At the r2SCAN meta-GGA level, the Sr-La-In compound SrLaIn (Pnma) (spin polarization neglected) shows a density of 5.40 g/cm³, a cohesive energy of 3.21 eV/atom and a states at Fermi level of 0.095 per eV per atom.